At the HISS level, a single H substituting for one O in amorphous In–Ga oxide of composition In:Ga = 2:1 (remark: a learned potential made the glass; not checked against measurements; some of its traps are shallow in r2SCAN, and may ionise in a larger cell; leaves out sites that trap nothing; at some sites another trap is over 1 eV lower) shows a standard deviation of the (+1/-1) charge transition level over sites, after any downhill hop in each charge state of 0.35 eV. According to BEEF-vdW on rev-vdW-DF2 geometries, an ordered monolayer of the phosphonic acid C4H11O3P (R-PO(OH)2 → RPO3* + H2, R = butyl) on bare Au(111) surface (remark: not checked against measurements; without the herringbone reconstruction; a small difference, which magnifies errors) has an energy change per molecule added on taking the packing density from 3.43 to 3.92 per nm² (negative if energy is released) of 1.1 eV and an energy change per molecule added on taking the packing density from 3.92 to 4.58 per nm² (negative if energy is released) of 2.0 eV. At the RPBE//r2SCAN+rVV10 level, the etch step (*NH)2(*O)Si(OH) + HCl(g) → (*NH)2SiCl(OH) + *OH (HCl breaking the Si-O back bond) on a-Si<sub>2</sub>N<sub>2</sub>O with coverages of 1.7 nm⁻² for NH<sub>2</sub>, 3.4 nm⁻² for OH and 3.4 nm⁻² for NH (at the Si that starts bonded to O at 1.62, O at 1.66, N at 1.70 and N at 1.73 Å, whose 1.66 Å bond breaks, 1.18 nm² cell) (remark: r2SCAN+rVV10 missed its lab check on barriers; a higher saddle may lie on the way; a proton is already shared or passed in the adsorbed state; its edge-sharing tetrahedra may be unusually reactive; one patch of a glass that a learned potential made; one site of one small amorphous model; the saddle covers only a later part of the step; the surface is metastable, as it has a lower form) shows an activation energy from the adsorbed state of 1.86 eV. At the B2GP-PLYP-D3(BJ)//ωB97X-D3(BJ) level, the gas-phase EI fragmentation pathway SbCl<sub>2</sub>(NiPr<sub>2</sub>) + e⁻ → SbCl(NiPr<sub>2</sub>) + Cl⁺ + 2e⁻ (remark: not checked against measurements) shows a 0 K thermochemical limit for the reaction of 16.39 eV. At the PBE0-D3(BJ)//ωB97X-D3(BJ) level, the gas-phase abstraction TaH3Cp2 + O → TaH2Cp2 + OH (remark: the same calculation in ωB97M-V missed its lab check on transition metals' reaction enthalpies; strong spin-orbit coupling is left out) shows a ΔH<sub>rxn</sub> at 298 K of -167.4 kJ/mol. At the r2SCAN with semicore states level, a Ga atom (bonded to 5 O at 1.86 to 2.09 Å) in amorphous In-Ga oxide (In:Ga = 1:2) (defect-free, quenched sample 4) (remark: such values missed their lab check; a learned potential made the glass) shows a C_Q(⁷¹Ga) of 15.9 MHz. According to DFT (r2SCAN), a Zn atom (bonded to 4 O; 3.65 Å from the defect) at interstitial H (charge +1; as a hydroxyl; nearest metals Ga at 2.4 Å, Zn at 2.5 Å, Zn at 2.6 Å, Zn at 2.8 Å and Ga at 2.9 Å) in a-GaZnO (Ga:Zn = 1:2) (remark: such values missed their lab check; a learned potential made the glass; includes a lasting rearrangement of the glass) has an electric quadrupole interaction constant C_Q(⁶⁷Zn) of -21.9 MHz and an EFG tensor asymmetry of 0.41. According to DD-PBE0 on HSE06 geometries, a pair made of C at the O position and Sc at the Hf position in ordered Hf<sub>0.5</sub>Zr<sub>0.5</sub>O<sub>2</sub> (space group Pc, monoclinic) (polar orthorhombic phase, Hf and Zr in alternate (001) planes, charge +2, spin 1/2, on the O site with 1 Hf and 2 Zr at a mean 2.11 Å, about C1 symmetry, nucleus: O with 1 C at 1.41 Å, 2 Zr at 2.19 to 2.35 Å and 1 Hf at 2.25 Å, 1.41 Å from the atom with the most spin) has an a<sub>iso</sub>(¹⁷O) of -6.55 MHz, an A<sub>dip</sub>(¹⁷O) (A∥ = A<sub>iso</sub> + 2A_dip) of -11.1 MHz, a ¹⁷O quadrupolar coupling constant C<sub>Q</sub> of -6.43 MHz and an atomic spin population (Voronoi partitioning) of 0.065 electrons. According to RPBE//rev-vdW-DF2, the reaction CH3C(O)O* → CH2C(O)O* + H* on Rh(100) (remark: not checked against measurements) has a ΔE<sub>rxn</sub> (species adsorbed separately) of 0.53 eV. At the DFT (r2SCAN) level, a CuInP<sub>2</sub>S<sub>6</sub>-type CuInP<sub>2</sub>Se<sub>6</sub> monolayer (at +1% biaxial strain, in a form with no polar shift, on the polar form's lattice) (remark: not checked against measurements) shows a ΔE relative to the polar state of 195.37 meV per 10-atom cell. According to RPBE ΔSCF on r2SCAN+rVV10 geometries, a C atom (in C2H6N; bonded to 3 H and N; one of 2 alike) of reacted Sn(NMe2)4 (split into C6H18N3Sn (on Ta) and C2H6N (on Ta)) on clean (100) facet of the cubic polymorph of TaN (distorted structure) (coverage 0.65 per nm²) (remark: its lab check passed, but had no case like this; the thin slab distorts; the surface is metastable, as it has a lower form; the slab is probably too thin, so it may be 0.4 eV off; other products may be lower) has a C 1s core-level binding energy (CLBE, Fermi-level reference, aligned to one measured peak) of 285.93 eV. At the HSE06 ΔSCF on r2SCAN+rVV10 geometries level, an O atom (in O2; bonded to O; accepting an H bond from N) of reacted O3 (split into H2NO (with NH2 from the slab, with no bond to the surface) and O2 (on Si)) on (101) face of alpha-cristobalite (SiO<sub>2</sub>) bearing 4.9 NH<sub>2</sub> groups per square nanometer (coverage 0.61 per nm²) (remark: its lab check passed, but had no case like this; one of several forms of this termination; the surface is metastable, as it has a lower form; other products may be lower; less sure, as electrons probably drifted into a level that the hole pulls down) shows a BE(O 1s) relative to E<sub>vac</sub> of the surface prior to adsorption (single-line experimental calibration) of 536.68 eV and a ΔBE(O 1s) vs. the substrate peak of 0.38 eV. At the r2SCAN+rVV10 level, monoclinic (P21/c) ZrO2 with Sc on 12.5% of the cation sites and compensating vacancies on 3.12% of the O sites (clamped to the polar phase's (001) plane at -2% biaxial strain, in its own lowest orientation, one quasi-random Zr28Sc4O62 cell) shows a mean Sc charge state from Bader partitioning, positive for electron loss of 2.10 e, a mean Zr charge state from Bader partitioning, positive for electron loss of 2.67 e and a mean O charge state from Bader partitioning, positive for electron loss of -1.34 e. According to DD-r2SCAN, a pair made of Bi on a lattice site and P on a lattice site in germanium-I (in its lowest form at each charge) has a relaxation volume in charge state 0 of 12.5 Å3, a slope of the defect formation energy versus biaxial strain in the (001) plane (tensile positive) for charge state 0 of -75 meV/%, a dE_f/dε for uniaxial stress ∥ [110] (ε > 0 in tension, q = 0, min. over orientations) of -62 meV/% and a dE_f/dε for uniaxial stress ∥ [110] (ε > 0 in tension, q = 0, max. over orientations) of -12 meV/%. According to r2SCAN+rVV10//rev-vdW-DF2, the reaction SiBr2I2* → SiBrI2* + Br* on Mo/Si-terminated tetragonal MoSi2(110) (remark: the same calculation in rev-vdW-DF2 missed its lab check; the barrier may be too low, as DFT didn't follow the whole path) has a reaction barrier measured from the adsorbed reactant of 0.27 eV and an energy of the activated complex relative to the reactant in the gas phase of -2.57 eV. According to PBEsol at r2SCAN's lattice, N on Se's site next to a vacancy of Zn in zinc-blende ZnSe (space group F-43m) (charge -2, C3v symmetry, local vibrational mode: the 2nd highest of 2) has an ω<sub>harm</sub> (64-site cell, 1 k-point) of 299 1/cm.